ordered Sn₀.₂Ge₀.₈S₁.₄Se₀.₆, ultrathin sheet
functional: DFT-PBEsol
enthalpy of mixing from the two-dimensional end members Sn₅S₇Se₃ and Ge₅S₇Se₃ of the same structure type: 10.56 meV per atom

Sn2Ge3S7Se3, sheet
functional: rSCAN
remark: doubtful: it includes the strain energy of another functional's geometry
enthalpy of mixing from the two-dimensional end members Sn₅S₇Se₃ and Ge₅S₇Se₃ of the same structure type: 17.31 meV per atom